[GLLB-SC] Sb2Si3S9 (space group P63/m, No. 176), +2% biaxial strain in the (0001) plane: electron effective mass m* = 0.87 m_e
[r2SCAN] Li2LaSbTe3S (space group Pm, No. 6): average Li-site bond length (first coordination sphere) = 2.977 angstrom
[HSE06] Mo2IrCo (space group P4/mmm, No. 123): electronic density of states near the Fermi level (within about 0.2 eV) = 0.394 states/eV per atom, ⟨vF⟩ = 8.639 10⁵ m/s
[AM05] ordered AlP0.8Sb0.2 (space group R3m, No. 160): electronic density of states near the Fermi level (within about 0.2 eV) = 0.041 states/eV per atom
[HSE06] LaRuPb (space group P4/nmm, No. 129): calculated energy gap = 0.00 eV
[PBEsol] Cs2TeO2F4 (space group I4/mmm, No. 139): VRH shear modulus G = 5.84 GPa, modulus of elasticity (Hill average) = 15.87 GPa, polycrystalline shear wave velocity = 1.142 km s⁻¹, Debye temperature from elastic wave velocities = 139.5 K
[mTASK] Sr2ZrRuO6 (space group Fm-3m): electronic density of states near the Fermi level (within about 0.2 eV) = 0.251 states/eV per atom, spin polarization near EF = -100 %, maximum atom-resolved spin moment = 1.565 μB
[SCAN] AlSiSb (space group P3m1), +3% biaxial strain in the (11-20) plane, other dimensions held (remark: doubtful: the gap is so narrow that the bands may be crossed or inverted): calculated energy gap = 0.10 eV